Computed values

| crystal | symmetry | system | theory | remark | result |
|---|---|---|---|---|---|
| AlNi | Pmmn, #59 | - | HSE06 hybrid DFT | - | average DOS within approximately ±0.2 eV of the Fermi level 0.350 states/eV per atom; average Fermi velocity 8.713 10⁵ m/s |
| Ca5SrTe6 | C2/m, #12 | - | HSE06 hybrid DFT | - | calculated minimum vertical band gap 3.074 eV; hole effective mass (harmonic mean over directions) 0.334 mₑ |
| LaTaN2Te | P4mm | - | DFT (PBEsol) | - | elastic stiffness c44 16.97 GPa; Poisson's ratio (Hill) 0.343; polycrystalline P-wave velocity 4.532 km s⁻¹; polycrystalline transverse sound velocity 2.215 km s⁻¹; Debye temperature (elastic) 271.5 K |
| CuBa2O2F2 | I4/mmm, #139 | shear strain of +5.4% between the [110] and [001] directions | DFT (PBEsol) | - | average DOS within approximately ±0.2 eV of the Fermi level 0.105 states/eV per atom; ΔE vs. the undeformed cell 3.619 meV/atom; tangential stress 1.385 GPa |
| Zr4RhGa | I422 | - | MS-PBEl | - | cell volume per atom 19.9 Å^3/atom |
| BaSeSO6 | R3, #146 | - | r2SCAN+D3(BJ) | without LO-TO splitting | highest-frequency Γ mode without LO–TO splitting 1253 cm⁻¹ |
| SnPbSr2O6 | P21/c, #14 | P = 8 GPa | HSE12 | - | calculated band-gap energy 3.17 eV |
| Hg3STeSe | P21, #4 | - | r2SCAN meta-GGA | - | mass per unit volume 7.713 g/cc; nearest-neighbor distance averaged over all atoms 2.634 Å; cell parameter a 7.603 Å; unit-cell edge length b 7.213 Å; lattice constant c 7.604 Å; angle between the a and c axes of the conventional cell 119.8 degrees |
| NiPd2RuGe2 | P-4m2, #115 | - | r2SCAN meta-GGA | - | cell volume per atom 14.4 Å^3/atom |
| Hg3CdH4Br4 | P1, #1 | - | DFT-LDA | - | me* 0.42 mₑ |
| CuTi2C | P63/mmc, #194 | - | WC | - | calculated band-gap energy 0.00 eV |
| beta-cristobalite AlPO4 | F-43m, #216 | - | HSE06 hybrid DFT | - | lowest zone-center optical phonon frequency (negative if imaginary) -78.23 cm⁻¹ |
| Al3PtLa2 | R-3m, #166 | - | DFT (PBEsol) | - | B0 90 GPa |
| SnSi2 | I41/amd, #141 | biaxial ε∥ = -1.5%, (001) plane | GFN1-xTB (tight binding) | - | cell volume per atom 24.7 Å^3/atom |
| Sb2Se | P4/nmm, #129 | - | HSE06+D3(BJ) | - | calculated band-gap energy 0.00 eV |
| CNH6F | R3m, #160 | biaxial ε∥ = +0.5%, (0001) plane | r2SCAN+D3(BJ) | - | ΔE vs. the undeformed cell 0.058 meV/atom; average in-plane stress (σxx + σyy)/2 (tensile > 0) 0.232 GPa |
| SrMg2Rh | R3m | - | SevenNet-l3i5 (machine-learned potential) | without LO-TO splitting | highest-frequency Γ mode without LO–TO splitting 302 cm⁻¹ |
| AuPtLaMg | R3m, #160 | - | N12-SX | - | average DOS within approximately ±0.2 eV of the Fermi level 0.331 states/eV per atom; average Fermi velocity 7.698 10⁵ m/s |
| ScPt2Ni | Cmmm | - | r2SCAN meta-GGA | - | cell volume per atom 14.7 Å^3/atom |
| B2NP | I-42d, #122 | - | PET-MAD-S 1.6 (machine-learned potential) | - | B0 238 GPa |
| KGaTe2 | I4/mcm | - | r2SCAN meta-GGA | - | hole effective mass (harmonic mean over directions) 0.604 mₑ |
| AlMoTi2 | Fm-3m, #225 | - | DFT-LDA | - | average DOS within approximately ±0.2 eV of the Fermi level 0.705 states/eV per atom; average Fermi velocity 3.218 10⁵ m/s |
| Al2GaInP4 | Amm2, #38 | - | HSE06 hybrid DFT | - | calculated minimum vertical band gap 2.196 eV |
| orthorhombic SiS2 | - | -1.5% strain along the [100] axis, no transverse cell relaxation | DFT-LDA | doubtful: the k-points may have missed a band edge, or a crossing of bands | calculated band-gap energy 2.71 eV |